Computed values

At the r²SCAN+rVV10 level, InSn2Sb [Pmma, no. 51] shows a net magnetic moment μ of 0.00 μB/atom. According to r2SCAN meta-GGA, Hf3WN6 [P1, no. 1] has a net magnetic moment μ of 0.00 μB/atom. According to r²SCAN+rVV10, InSnSiSb [P4/nmm] has a net magnetic moment μ of 0.00 μB/atom. At the r²SCAN+U level, Ca2Cu3Mn3Ti2Tc6O24 [R-3] shows a net magnetic moment μ of 0.30 μB/atom. According to r2SCAN meta-GGA, Co2IrSn [F-43m, no. 216] has a net magnetic moment μ of 0.87 μB/atom. At the r²SCAN+rVV10 level, TlPbOF [Pbcm, no. 57] shows a net magnetic moment μ of 0.00 μB/atom. According to r2SCAN meta-GGA, cubic perovskite strontium chromite [Pm-3m, no. 221] has a net magnetic moment μ of 0.00 μB/atom. According to r2SCAN meta-GGA, In8C [R-3m, no. 166] has a net magnetic moment μ of 0.00 μB/atom. According to r2SCAN meta-GGA, Tl2Ba2GeSe5 [I4/mcm, no. 140] has a net magnetic moment μ of 0.00 μB/atom. According to r²SCAN+rVV10, Ge2Se5 [C2/c] has a net magnetic moment μ of 0.00 μB/atom. At the r²SCAN+rVV10 level, Mo3CoP4 [Pmn21] shows a net magnetic moment μ of 0.00 μB/atom. According to r2SCAN meta-GGA, Rh3Te8 [P2/m, no. 10] has a net magnetic moment μ of 0.00 μB/atom.